When [Rh(NH₃)₄(H₂O)₂]3+ (solvent: water) (octahedral, singlet) is calculated with B3LYP-D4/C-PCM with no outer waters, the r(O–H) for the most positive H is 0.973 angstrom, the ZPE is 556.2 kJ/mol and the coordination number of rhodium is 6.
When a loss peak (mostly the O-H stretch of weakly hydrogen-bonded OH bonded to Si; the lower in wavenumber of 2 such) in the infrared difference spectrum (after less before, reacting groups only, field normal to the surface, 20 cm-1 line width) of the step O-HfBr3* + H → O-HfBr2* + HBr (earlier: HfBr4 binds at O-H and loses Br as HBr) on low-cristobalite SiO₂(101) (single-silanol coverage: 4.9 nm⁻²) (1.6 nm² cell) is calculated with r2SCAN+rVV10 (remark: not checked against measurements; the product may have lower forms), the per-cell reduction in infrared intensity IIR, from peak height as a single-line equivalent is 110 km/mol.
We ran RPBE//rev-vdW-DF2 on the reaction SiH4* → SiH3* + H* on Ir(111) precovered with 1.9 acac per nm² (1.61 nm² cell, acac: acetylacetonate) (remark: the path may rise further; any barrier to entering the layer is left out; only an estimate, as no saddle converged) and found that its energy of the activated complex relative to the reactant in the gas phase is 0.45 eV.
We ran HSE06 ΔSCF on r2SCAN+rVV10 geometries on a C atom (in C6H16HfN2; bonded to 3 H and C; one of 2 alike) of the adsorbed product of the step O-H* + O-Hf(NEtMe)3* → (O)2Hf(NEtMe)2* + HNEtMe (earlier: Hf(NEtMe)4 binds at O-H and loses NEtMe as HNEtMe) on a-Ta₂O₅ with OH coverage of 4.7 nm⁻² (coverage 0.79 per nm²) (remark: not checked against measurements; one small patch, and a learned potential made the glass; the surface is metastable, as it has a lower form; the product may have lower forms) and found that its C 1s core-level shift vs. C bound to 3 H and another C in gas-phase TEMAH is -0.68 eV.
We ran rev-vdW-DF2 on an ordered monolayer of the thiol C7H8S (R-SH → RS* + H*, R = benzyl, H* on a surface anion) on (1̄11) face of bare monoclinic ZrO₂ (2.25 molecules per nm², 1 per cell) (remark: this kind of calculation missed its lab check; such changes were mostly too negative) and found that its surface-dipole contribution to the work function change on coating (vacuum-level step, no band bending) is -0.48 eV.
We ran RPBE on rescaled r2SCAN geometries on I migration by the interstitial mechanism in Ti2N (space group P42/mnm) (remark: not checked against measurements; the lowest interstitial has a host atom off its site, which may take a high barrier to reach; in the undisturbed crystal it would dissolve less, bind to vacancies more strongly and perhaps move faster; the small cell strains the interstitial, raising its energy; the small cell strains the saddle, raising its energy; reaching this path from the most stable site may cost more) and found that its migration energy for three-dimensional diffusion excluding zero-point energy is 1.89 eV and its Em for 3D diffusion (incl. r2SCAN ZPE) is 1.88 eV.
When an H atom (neighbours In at 1.84 Å (which has 4 O), Zn at 1.85 Å (4 O); nearest O at 2.60 and 2.61 Å) at an O vacancy holding one H (charge 0; as H on metal; the missing O was bonded to 2 In and 1 Zn; nearest metals In at 2.1 Å, Zn at 2.5 Å, In at 2.5 Å, Zn at 2.6 Å and Zn at 3.7 Å) in amorphous InGaZnO4 of low density (4.75 g/cm³) is calculated with HSE06 on r2SCAN geometries (remark: a learned potential made the glass; this form is never the stable one in HSE06), the spin-up minus spin-down s-electron count in the atomic PAW sphere is 0.009 electrons.
We ran RPBE on TiO₂ (space group I4₁/amd) (anatase structure, in tension along [001], other stresses relaxed) and found that its σ_true at 1% tensile strain is 1.00 GPa, its σ_true at 2.5% tensile strain is 2.44 GPa, its σ_true at 5% tensile strain is 4.75 GPa, its σ_true at 7.5% tensile strain is 6.95 GPa, its σ_true at 10% tensile strain is 8.96 GPa and its σ_true at 12.5% tensile strain is 10.8 GPa.
When *RhCl(PF₃)₂ → *Rh(PF₃)₂ + *Cl on CH₃*-precovered Rh(211), 7.9 CH₃* nm⁻² (1.78 nm² cell) is calculated with optB88-vdW//rev-vdW-DF2 (remark: the same calculation in rev-vdW-DF2 missed its lab check on clean surfaces' barriers; the barrier may be too high, as the path starts above the reactants' lowest state; the saddle has no imaginary mode on a rigid slab; the layer rearranges into a higher form than its reference, and a lower one may exist; the search may have missed a lower arrangement of the layer; the clean surface's value is doubtful), the ΔΔE_TS (covered − clean, each vs. gas phase) is 3.95 eV.
When dissociation of adsorbed CH₃CH(CH₃)NCCH₃ into CH₃C(CH₃)NCCH₃* and H* on Al-terminated Ni₂Al₃(101̄1) is calculated with r2SCAN+rVV10//rev-vdW-DF2 (remark: not checked against measurements), the reaction energy for separately adsorbed reactants and products is 0.50 eV.
We ran RPBE ΔSCF on r2SCAN+rVV10 geometries on a Si atom (bonded to H and 3 N) of intact adsorbed SiH(NMe2)3 on bare W(110) (coverage 0.88 per nm²) (remark: not checked against measurements; at best metastable, as a reacted form is lower) and found that its core-level Si 2p3/2 binding-energy shift (relative to Si bonded to H and 3 N in gaseous SiH(NMe2)3, after adding the adsorbate-free surface's work function) is 0.14 eV.
When an O atom (bonded to 1 In, 2 Ga and 1 Zn; 3.00 Å from the defect) at interstitial H (charge -1; as a hydroxyl; nearest metals Zn at 2.2 Å, In at 2.4 Å, In at 2.6 Å, In at 2.8 Å and Ga at 3.3 Å) in amorphous mixed oxide of indium, gallium and zinc in the atomic proportions 2:3:1 is calculated with LAK on r2SCAN geometries (remark: such values missed their lab check; a learned potential made the glass; metals trap two of the electrons, and in HSE06 such forms are almost never as stable as charge +1), the ¹⁷O C_Q is 6.16 MHz.